Calculated properties

Crystal  Symmetry  System  Functional  Remark  E_seg per Pt atom (bulk → relaxed cleavage surface, negative values weaken cohesion) [eV]  Relative change in relaxed work of separation with respect to the pure crystal [%]
Rh  Fm-3m  (111) cleavage with Pt replacing Rh atoms at the fracture plane, 4.0 Pt atoms/nm² (1 per 4 primitive surface cells), charge-neutral supercell, cleaved between atomic layers 2.19 Å apart  r2SCAN+rVV10 on r2SCAN geometries  the same calculation in r2SCAN missed its lab check; r2SCAN probably overstates the clean faces' magnetism  -0.37  -4.5